DFT results

Tc substituting for Ga in wurtzite gallium(III) nitride (charge state +2, S = 1, approximately C_3v symmetry) was studied in r2SCAN on HSE06 geometries, where its N↑ − N↓ summed over all Ga atoms equals 0.17 electrons, its N↑ − N↓ summed over all N atoms equals 0.44 electrons and its N↑ − N↓ summed over all Tc atoms equals 1.39 electrons.